Within r²SCAN, Ti2MoFe in P4/mmm is found to have a lowest optical-branch frequency at the BZ center (negative for an imaginary mode) of 160.4 1/cm.
Within PET-MAD-S 1.6 (machine-learned potential), AuO3Ra2 in Immm is found to have a lowest optical-branch frequency at the BZ center (negative for an imaginary mode) of -45.09 1/cm.
Mg6Ga2N in Fm-3m was studied in PET-OMAD-S (machine-learned potential), where its lowest optical-branch frequency at the BZ center (negative for an imaginary mode) equals 79.32 1/cm.
Ni2Pd in P-3m1 was studied in GGA-PBEsol, where its lowest optical-branch frequency at the BZ center (negative for an imaginary mode) equals 62.17 1/cm.
Within GGA-PBEsol, Ba2NiZn in R3m is found to have a lowest optical-branch frequency at the BZ center (negative for an imaginary mode) of 41.01 1/cm.
Within MACE-MPA-0 (machine-learned potential), Ni2PtZr2 in P4/mbm is found to have a lowest optical-branch frequency at the BZ center (negative for an imaginary mode) of 70.01 1/cm.
Within GGA-PBEsol, AuHf4S8 in F-43m is found to have a lowest optical-branch frequency at the BZ center (negative for an imaginary mode) of 55.34 1/cm.
Sc3PtNi2 in P4/mmm was studied in MACE-MPA-0 (machine-learned potential), where its lowest optical-branch frequency at the BZ center (negative for an imaginary mode) equals 75.09 1/cm.
Within MACE-MPA-0 (machine-learned potential), MgTiZr2 in P4/mmm is found to have a lowest optical-branch frequency at the BZ center (negative for an imaginary mode) of 103.3 1/cm.
CoFeTaTi in F-43m was studied in GGA-PBEsol, where its lowest optical-branch frequency at the BZ center (negative for an imaginary mode) equals 194.8 1/cm.
CrRu2 in C2/m was studied in MACE-MPA-0 (machine-learned potential), where its lowest optical-branch frequency at the BZ center (negative for an imaginary mode) equals 115.7 1/cm.
CrGeTa in P-62m was studied in MACE-MPA-0 (machine-learned potential), where its lowest optical-branch frequency at the BZ center (negative for an imaginary mode) equals 80.38 1/cm.
yttrium monoaluminate (YAlO3) in Pmc21 was studied in SevenNet-l3i5 (machine-learned potential), where its lowest optical-branch frequency at the BZ center (negative for an imaginary mode) equals 110.5 1/cm.
Within GGA-PBEsol, calcium silicon nitride (CaSiN2) in I-42d is found to have a lowest optical-branch frequency at the BZ center (negative for an imaginary mode) of 157.4 1/cm.
Within SevenNet-0 (machine-learned potential), CNb2Ti in P63/mmc is found to have a lowest optical-branch frequency at the BZ center (negative for an imaginary mode) of 33.14 1/cm.
AuCo2V2 in P4/mbm was studied in GGA-PBEsol, where its lowest optical-branch frequency at the BZ center (negative for an imaginary mode) equals 68.73 1/cm.
CoNiPt2 in Pmm2 was studied in PET-OMat-S (machine-learned potential), where its lowest optical-branch frequency at the BZ center (negative for an imaginary mode) equals 90.72 1/cm.
Within PET-OMat-S (machine-learned potential), Cu2LaNi in R3m is found to have a lowest optical-branch frequency at the BZ center (negative for an imaginary mode) of 72.72 1/cm.
Within GGA-PBEsol, RhRu5Ta6 in C2/m is found to have a lowest optical-branch frequency at the BZ center (negative for an imaginary mode) of -48.12 1/cm.
Br3CsIn in P-1 was studied in GGA-PBEsol, where its lowest optical-branch frequency at the BZ center (negative for an imaginary mode) equals 24.49 1/cm.
Within GGA-PBEsol, CaN6Zr5 in C2/m is found to have a lowest optical-branch frequency at the BZ center (negative for an imaginary mode) of 155.4 1/cm.
Within PET-MAD-S 1.6 (machine-learned potential), CuMg4Rh in I422 is found to have a lowest optical-branch frequency at the BZ center (negative for an imaginary mode) of 107.8 1/cm.
Within SevenNet-l3i5 (machine-learned potential), ordered Ga0.75Al0.25As0.5Sb0.5 in Cm is found to have a lowest optical-branch frequency at the BZ center (negative for an imaginary mode) of 53.70 1/cm.
Co4Ti3V in P4/mmm was studied in GGA-PBEsol, where its lowest optical-branch frequency at the BZ center (negative for an imaginary mode) equals 88.15 1/cm.
Within MACE-MPA-0 (machine-learned potential), AgCu3Ti2 in P3m1 is found to have a lowest optical-branch frequency at the BZ center (negative for an imaginary mode) of 44.56 1/cm.
Ru4ScSn6 in I-42m was studied in GGA-PBEsol, where its lowest optical-branch frequency at the BZ center (negative for an imaginary mode) equals 28.94 1/cm.
magnesium orthogermanate (Mg2GeO4) in Pbam was studied in MACE-MPA-0+D3(BJ) (machine-learned potential), where its lowest optical-branch frequency at the BZ center (negative for an imaginary mode) equals 87.31 1/cm.
Within MACE-MPA-0 (machine-learned potential), GeLa3Pt3 in P-1 is found to have a lowest optical-branch frequency at the BZ center (negative for an imaginary mode) of 33.21 1/cm.
InPd2Ti in Fm-3m was studied in PET-OMat-S (machine-learned potential), where its lowest optical-branch frequency at the BZ center (negative for an imaginary mode) equals 78.08 1/cm.
IrPdSr4 in C2/c was studied in PET-MAD-S 1.6 (machine-learned potential), where its lowest optical-branch frequency at the BZ center (negative for an imaginary mode) equals -28.53 1/cm.
ScFeAl2 in P4/mmm was studied in PET-OMat-S (machine-learned potential) (remark: doubtful: it relaxed to a cell whose proportions differ from the given one's by over 8%), where its lowest optical-branch frequency at the BZ center (negative for an imaginary mode) equals 171.4 1/cm.
Within GGA-PBEsol, Ir2RhAl8 in Immm is found to have a lowest optical-branch frequency at the BZ center (negative for an imaginary mode) of 13.35 1/cm.